First-principles data

| formula | symmetry | theory | compression modulus [GPa] |
|---|---|---|---|
| RhPbBi | #46 | PET-OMAD-S (machine-learned potential) | 92 |
| Bi2Sb2SeSTe4 | Cm | MACE-MPA-0+D3(BJ) (machine-learned potential) | 37 |
| Ga₂AsBi | #156 | PET-OMat-S (machine-learned potential) | 43 |
| SnPbSi₂Ge₄ | #82 | GFN1-xTB (tight binding) | 69 |